First-principles data

compound; symmetry; functional; anisotropy constant K [MJ/m³]; MAE [meV per magnetic atom]
CaCo2Zn; R3m; r2SCAN + SOC; -0.54; -0.12